Calculated properties

With HISS, we obtain for amorphous indium zinc oxide (2:1 In:Zn) with one O replaced by F (O site originally coordinated by two Zn at 1.96 and 2.04 Å and two In at 2.13 and 2.20 Å) (remark: a learned potential made the glass; not checked against measurements; one site in one model) a reaction energy ΔE for V_O (charge 0) + ½F₂ → filled site (charge +1) with EF at the conduction band minimum (negative if favourable) of -4.61 eV and a reaction energy ΔE for V_O (charge +2) + ½F₂ → filled site (charge +1) with EF at the conduction band minimum (negative if favourable) of -4.65 eV.
With ωB97M-V//ωB97X-D3(BJ), we obtain for the gas-phase dissociation HfCl4(NCMe)⁺ → HfCl3(NCMe)⁺ + Cl (NCMe: acetonitrile) (remark: not checked against measurements) a dissociation energy D_0 of 0.92 eV.
With PBEsol, we obtain for Cu₄Al (P2₁3) (crystal structure from r2SCAN) a vF (Fermi-surface average) of 5.50 ×10⁵ m/s.
Calculations on one impact of a neutral 50 eV Ar atom on rearranged form of amorphous Si3N4 with NH2 and NH (incident along the normal, on a line that passes 1.12 Å from N 4.2 Å below the top and 0.41 Å from Si 5.2 Å below the top, slab at 0 K, depths below the host's highest atom, negative above it) with r2SCAN molecular dynamics (remark: one trajectory, not a mean; a learned potential made the glass) yield a depth z of the projectile 0.8 fs into the simulation of -1.05 angstrom, a depth z of the projectile 5 fs into the simulation of -0.40 angstrom, a depth z of the projectile 9.2 fs into the simulation of 0.25 angstrom, a depth z of the projectile 13.4 fs into the simulation of 0.90 angstrom, a depth z of the projectile 17.6 fs into the simulation of 1.55 angstrom and a depth z of the projectile 21.9 fs into the simulation of 2.19 angstrom.
With r2SCAN + dilute-defect thermodynamics, we obtain for Mo3Si (Pm-3n) (0.2 at.% excess Si) (remark: this method missed its lab check on diffusion in compounds) a Q_eff (E_f + Em) for diffusion via Mo vacancies at 300 °C of 2.96 eV, a Q_eff (E_f + Em) for diffusion via Si vacancies at 300 °C of 9.08 eV, an effective activation energy for diffusion via the Mo antisite-vacancy pair at 300 °C (formation + migration) of 12.32 eV, an effective activation energy for diffusion via the Si antisite-vacancy pair at 300 °C (formation + migration) of 3.04 eV, a total effective activation energy for diffusion by vacancy pairs (divacancies) at 300 °C, formation plus migration of 8.08 eV and an Ea = E_f + Em for diffusion by the Mo interstitial mechanism at 300 °C, effective value of 8.95 eV.
With transition-state theory on rev-vdW-DF2//r2SCAN+rVV10, we obtain for MoO2Cl2 adsorbed on a full inhibitor layer of (dimethylamino)trimethylsilane (bound by SiMe3(NMe2) → SiC3H9* + C2H6N*; 0.8 per nm²) on clean a-HfO₂ surface (1.19 nm² surface unit cell, gas-phase pressure of 10 Pa) (remark: not checked against measurements; one patch of a glass that a learned potential made; with estimated vibrations) a log10(θ) at adsorption-desorption equilibrium for the intact molecule, 400 °C, reactions ignored of -4.5.
Calculations on a Ga atom (bonded to 4 O; 3.24 Å from the defect) at an O vacancy holding two H (charge +2; as one H on metal and a hydroxyl; the missing O was bonded to 2 In and 2 Ga; nearest metals Ga at 1.8 Å, In at 2.0 Å, Ga at 2.4 Å, In at 2.6 Å and In at 3.7 Å) in melt-quenched amorphous InGaZnO₄ (quench rate 270 K/ps) with r2SCAN (remark: such values missed their lab check; a learned potential made the glass) yield a ⁷¹Ga quadrupolar coupling constant C_Q of -11.3 MHz and an electric-field-gradient (EFG) asymmetry η of 0.83.
Calculations on polar orthorhombic (Pca21) Hf₀.₅Zr₀.₅O₂ with Ba on 3.12% of the cation sites and compensating vacancies on 1.56% of the O sites ((001) film with εxx = εyy = -2% in the film plane, one quasirandom Zr₁₆Hf₁₅BaO₆₃ supercell, monodomain, index 1 for the long axis, index 3 for the polarization direction relative to fluorite) with r2SCAN+rVV10 (remark: not checked against measurements) yield an elastic constant C11 of 436 GPa, an elastic constant C22 of 369 GPa, an elastic constant C33 of 391 GPa, an elastic constant C23 of 136 GPa, an elastic constant C13 of 134 GPa and an elastic constant C12 of 186 GPa.
With rev-vdW-DF2, we obtain for the band of the antisymmetric deformation of GeH3 bonded to Si (4 modes per cell) at the reacting site after the step Ge2H6(g) → GeH3* + GeH3* (at the two atoms of one dimer (bare Si and bare Si)) on otherwise hydrogen-passivated Si₀.₂₅Ge₀.₇₅(001)-2×1 surface (lateral cell size 2.5 nm²) (remark: not checked against measurements; the product may have lower forms) an IIR per cell (E ⊥ surface) of 3.4 km/mol.
With rev-vdW-DF2 on r2SCAN+rVV10 geometries, we obtain for the reaction Si-O + HF → Si-F + H-O of one molecule with one Si-O bond in Hf₂Si₂O₅N₂ in non-crystalline form (selected typical bond: 1.68 Å, target Si coordination: 2 O and 2 N, leaving O coordination: 1 Si and 2 Hf, angles to the bond at that O: 92°, 127°) (remark: barely checked against measurements; a learned potential made the glass; other bonds change too; probably about 0.2 eV too low, to judge by coupled cluster on molecules; the search is unsure in glasses with a metal; the highest of 2 saddles; the attacked bond doesn't fully break; a higher saddle may lie on the way) a reaction barrier measured from the free molecule and the empty glass of 0.75 eV and an Ea (from the molecule's lowest state next to the bond) of 0.96 eV.
Calculations on the elementary step CHNH₂* + * → NH₂* + CH* on Ir(111) with RPBE//rev-vdW-DF2 (remark: not checked against measurements) yield a surface reaction energy ΔE, each adsorbate in its own cell of -0.25 eV.
Calculations on the reaction C4H9* + NH3 → C4H10 + NH2* at a full inhibitor layer of butanethiol (bound by BuSH → C4H9* + S* + ½ H2; 2.7 per nm²) on bare W(110) (1.48 nm² cell, gas at 10 Pa) with transition-state theory on r2SCAN+rVV10 (remark: this method missed its lab check on layers' densities and losses; includes a rearrangement of the surface; the loss may only thin the layer) yield a log10 of net reaction events per site per second at 150 °C, disregarding competing reactions of -6.9, a log10 of net reaction events per site per second at 250 °C, disregarding competing reactions of -5.3, a log10 of net reaction events per site per second at 350 °C, disregarding competing reactions of -4.1 and a log10 of net reaction events per site per second at 450 °C, disregarding competing reactions of -3.3.
Calculations on the reaction toluidine → C7H8N* + H* (by N-H scission; toluidine = p-toluidine) on bare Mo(110) surface (1.12 nm² surface unit cell, gas-phase pressure of 10 Pa) with transition-state theory on rev-vdW-DF2//r2SCAN+rVV10 (remark: this method missed its lab check on sticking probabilities; assumes that the H is carried off; with estimated vibrations) yield a log10 of net reaction events per site per second at 150 °C, disregarding competing reactions of 3.6, a log10 of net reaction events per site per second at 250 °C, disregarding competing reactions of 4.3, a log10 of net reaction events per site per second at 350 °C, disregarding competing reactions of 4.3 and a log10 of net reaction events per site per second at 450 °C, disregarding competing reactions of 4.3.
With r2SCAN+rVV10, we obtain for the reaction GaCl3(g) → GaCl2* + Cl* (dissociative adsorption) at the two atoms of the upper terrace's last dimer (bare Si and bare Si) on otherwise H-covered Si(001)-2×1 with rebonded SB steps (4.73 nm² cell) (remark: this method missed its lab check on barriers; no saddle was found; the barrier from the intact adsorbed state is unknown) an Ea (relative to the path's starting point) of 0.00 eV.
With PBEsol, we obtain for tetragonal (P42/nmc) ZrO2 with Ga on 6.25% of the cation sites and compensating vacancies on 1.56% of the O sites (clamped to the polar phase's (001) plane at -1% biaxial strain, in its own lowest orientation, one quasi-random Zr30Ga2O63 cell) (remark: not checked against measurements) a smallest pseudocubic lattice constant of 4.991 angstrom, an intermediate pseudocubic lattice constant of 5.077 angstrom and a longest pseudocubic lattice constant of 5.195 angstrom.
With PBE0-D3(BJ)//ωB97X-D3(BJ), we obtain for the gas-phase dissociative ionization e⁻ + CoMe(CO)3 → Co(CO)3 + CH3⁺ + 2 e⁻ (remark: not checked against measurements; the double hybrid and the other functionals disagree; a ground state's spin is unsure) a thermodynamic threshold (T = 0 K) of 11.55 eV.